Computed values

monoclinic SrP$_{3}$ (strontium phosphide) in C2/m, no. 12
functional: r2SCAN
formation energy: -0.78 eV per atom

tetragonal ordered In$_{0.5}$Ga$_{0.25}$Al$_{0.25}$P in I$\bar{4}$2m, no. 121
functional: r2SCAN
formation energy: -0.49 eV per atom

Sc4GaPS2 in #10
functional: HSE06
formation energy: -1.59 eV per atom

Cs4Br2IClF4 in Amm2
functional: TPSS
remark: doubtful: it includes the strain energy of another functional's geometry
formation energy: -1.84 eV per atom